Computed values

Formula & System & Method & Remark & ΔEB(O 1s, initial state) with respect to the pristine-film O average [eV] & Initial-state contribution to the O 1s binding energy shift, referenced to the same atom with no defect present [eV] \\
\hline
InGaZnO4 (amorphous) & O atom (bonded to 2 Ga and 1 Zn; to 1 In and 2 Ga without the defect; 2.06 Å from the defect) at an O vacancy (charge +2; the missing O was bonded to 1 Ga and 3 Zn; nearest metals Zn at 2.1 Å, Zn at 2.1 Å, Ga at 2.1 Å, Zn at 2.3 Å and Ga at 3.1 Å) & r2SCAN & not checked against measurements; a learned potential made the glass; without the cell's charged background, about 0.2 eV higher per unit of positive charge; with the core hole its sign may differ & 0.17 & 0.58 \\